First-principles data

At the DFT (PBEsol) level, WSSe (#187) (ordered P-6m2 structure with 5% unlike-atom pairs) (remark: doubtful: it includes the strain energy of another functional's geometry) shows a total energy minus that of the P-6m2 configuration in which 30% of pairs are unlike of -1.154 meV/atom.